## 2H-WS2, H in an interstitial position
r2SCAN+rVV10 results
dNN(H–S) at q = +1: 1.36 angstrom
dNN(H–S) at q = 0: 1.43 angstrom
dNN(H–S) at q = -1: 1.49 angstrom